Computed values

Calculations on Na2GeB6Bi (space group P-3m1) with r2SCAN+rVV10 yield a formation energy of -0.01 eV per atom. Calculations on MnAs2O4 (space group P42/mbc) with r2SCAN+U yield a volume of 15.2 Å³ per atom. Calculations on rutile HfO2 (space group P42/mnm) with GGA-PBE yield a magnetic moment of 0.00 μB per atom. With GGA-PBE, we obtain for MgSO4 (space group Cmcm) a shear modulus of 46 GPa and a Young's modulus of 113 GPa. Calculations on La2Hf4O11 (space group Cm) (gap: HSE06, wavelength: 589, thickness: 500) with an independent-particle absorption spectrum (r2SCAN, shifted to HSE06's gap) yield a calculated height of the onset of absorption above the band gap of 0.25 eV, a spread of the onset of absorption between polarisations of 0.04 eV, an absorption coefficient at 589 nm of 0.00 per μm, a limiting solar efficiency of a film 500 nm thick of 0.0 %, a refractive index at 589 nm of 2.09 and a birefringence at 589 nm of 0.014. With G0W0 from r2SCAN, we obtain for RbAcS2 (space group R-3m) a calculated excess of the least direct gap over the band gap by G0W0, before the exciton of 0.15 eV. With HSE, we obtain for CaY2Br6 (space group C2/m) a calculated band gap of 1.05 eV. With r²SCAN, we obtain for Na4SrSI4 (space group Pmmn) a formation energy of -1.64 eV per atom. Calculations on RbTl5S3 (space group Cm) with r2SCAN+rVV10 yield a formation energy of -0.56 eV per atom. With r²SCAN, we obtain for MgNiSn (space group Pnma) a density of 6.16 g/cm³, a cohesive energy of 3.42 eV/atom and a states at Fermi level of 0.33 per eV per atom. In experiments on KBr (Fm-3m), the band gap is 7.5 eV. With DD-RSH-CAM with spin-orbit coupling, we obtain for CsCl-type potassium bromide a calculated band gap of 7.15 eV. When Gd3Co11B4 (P6/mmm) is measured, the saturation moment per atom is 0.605 μB. Calculations on Gd3Co11B4 (space group P6/mmm) with r²SCAN (remark: the magnetic order is undecided) yield a magnetic moment of 0.60 μB per atom.